Simulation summary

According to PBE, Zr3CN in R3c (+3.6% biaxial strain in the (0001) plane, other dimensions held) has a density of states within about 0.2 eV of the Fermi level of 0.825 states/eV per atom, an energy relative to the unstrained cell of 50.40 meV/atom and a mean in-plane stress, positive in tension of 13.77 GPa.
According to PBE, ZrHfIn2Si2 in P-3m1 (at 2 GPa) has a density of states within about 0.2 eV of the Fermi level of 0.717 states/eV per atom.